Computed values

1. alpha-GaGeTe, (0001)-oriented surface: HSE06, as a correction to r²SCAN+rVV10 HSE06 ionization potential 4.53 eV, electron affinity χ of the lowest-energy surface calculated with HSE06 3.85 eV
2. RbCu2VS4 in Ama2, (010)-oriented surface: HSE06, as a correction to r²SCAN+rVV10 HSE06 ionization potential 4.83 eV, electron affinity χ of the lowest-energy surface calculated with HSE06 2.71 eV
3. CdIn2F4 in I4/mmm, (001)-oriented surface: HSE06, as a correction to r²SCAN+rVV10 HSE06 ionization potential 4.62 eV, E_vac − EC (HSE06) 3.46 eV
4. BaSr3Zr4O12 in I4mm, (100) surface: HSE06, as a correction to r²SCAN+rVV10 (remark: from the mean of two faces 1.4 eV apart; the crystal distorts in a learned potential) HSE06 ionization potential 5.53 eV, E_vac − EC (HSE06) 0.72 eV
5. MgHfO3 in R-3, (0001) surface, against: TiO2: HSE06, as a correction to r²SCAN+rVV10 (remark: about 1.5 eV more on a face of like energy) HSE06 ionization potential 6.71 eV, E_vac − EC (HSE06) -0.03 eV
6. Gd2Zr2O7 pyrochlore, (100)-oriented surface: HSE06, as a correction to r²SCAN+rVV10 (remark: a learned potential puts a cut that couldn't be used 0.79 J/m² lower) HSE06 ionization potential 3.30 eV, E_vac − EC (HSE06) -1.25 eV
7. KBi5Nb4O18 in Cm, (010)-oriented surface: HSE06, as a correction to r²SCAN+rVV10 (remark: from the mean of two faces 2.6 eV apart) HSE06 ionization potential 6.29 eV, E_vac − EC (HSE06) 2.37 eV
8. CaAl2O4 in P2_1/m, (010)-oriented surface: HSE06, as a correction to r²SCAN+rVV10 (remark: about 0.4 eV more on a face of like energy) HSE06 ionization potential 6.31 eV, E_vac − EC (HSE06) -0.66 eV
9. Cu2BeSnS4 in I-42m, (100)-oriented surface: HSE06, as a correction to r²SCAN HSE06 ionization potential 5.53 eV, E_vac − EC (HSE06) 4.24 eV
10. ordered Mg0.2Hg0.8Te in I-4m2, (001)-oriented surface: HSE06, as a correction to r²SCAN+rVV10 HSE06 ionization potential 5.07 eV, electron affinity χ of the lowest-energy surface calculated with HSE06 4.48 eV
11. Cu2CdGeTe3S in Cm, (130)-oriented surface, against: water: HSE06, as a correction to r²SCAN+rVV10 HSE06 ionization potential 5.06 eV, E_vac − EC (HSE06) 4.15 eV
12. Hg4BeSe5 in I-4, (100) surface: HSE06, as a correction to r²SCAN+rVV10 HSE06 ionization potential 5.58 eV, electron affinity χ of the lowest-energy surface calculated with HSE06 4.96 eV
13. SnSe2 in I-42d, (101)-oriented surface: HSE06, as a correction to r²SCAN+rVV10 (remark: about 0.6 eV more on a face of like energy) HSE06 ionization potential 5.88 eV, E_vac − EC (HSE06) 3.88 eV; vs expt.: SnSe2 (P-3m1): electron affinity 5.18 eV (n-type)
14. La2Sn2O7 in Fd-3m, (110) surface: HSE06, as a correction to r²SCAN+rVV10 HSE06 ionization potential 6.66 eV, E_vac − EC (HSE06) 2.19 eV
15. In5SnSb3Te in P1, (2-10)-oriented surface: HSE06, as a correction to r²SCAN+rVV10 HSE06 ionization potential 4.73 eV, electron affinity χ of the lowest-energy surface calculated with HSE06 4.20 eV
16. Pb3SnTe4 in R-3m, (01-18)-oriented surface: HSE06, as a correction to r²SCAN+rVV10 HSE06 ionization potential 4.32 eV, electron affinity χ of the lowest-energy surface calculated with HSE06 3.57 eV
17. Na2Pb3S4 in R-3m, (10-110)-oriented surface: HSE06, as a correction to r²SCAN+rVV10 HSE06 ionization potential 4.56 eV, E_vac − EC (HSE06) 3.05 eV
18. AgIn2AsTe2 in I-4m2, (001)-oriented surface: HSE06, as a correction to r²SCAN+rVV10 HSE06 ionization potential 5.07 eV, E_vac − EC (HSE06) 4.55 eV
19. PbFCl-type SrBrF, (001)-oriented surface: HSE06, as a correction to r²SCAN+rVV10 HSE06 ionization potential 8.15 eV, electron affinity χ of the lowest-energy surface calculated with HSE06 1.78 eV
20. Tl2ZrSeS2 in P21/m, (001) surface: HSE06, as a correction to r²SCAN+rVV10 (remark: about 0.5 eV more on a face of like energy) HSE06 ionization potential 4.27 eV, electron affinity χ of the lowest-energy surface calculated with HSE06 3.21 eV
21. RbLiSnO2 in C2/m, (001) surface, atoms: as cut: HSE06, as a correction to r²SCAN+rVV10 HSE06 ionization potential 1.75 eV, E_vac − EC (HSE06) -0.64 eV
22. AlAsO3 in R-3, (11-20) surface: HSE06, as a correction to r²SCAN+rVV10 HSE06 ionization potential 7.38 eV, E_vac − EC (HSE06) 2.29 eV
23. KDyO2 in R-3m, (10-14)-oriented surface, atoms: as cut: HSE06, as a correction to r²SCAN+rVV10 (remark: 4f levels left out) HSE06 ionization potential 5.51 eV, E_vac − EC (HSE06) -0.01 eV
24. Na2VF5 in P2_1/c, (001)-oriented surface: HSE06, as a correction to r²SCAN+rVV10 HSE06 ionization potential 5.63 eV, electron affinity χ of the lowest-energy surface calculated with HSE06 1.88 eV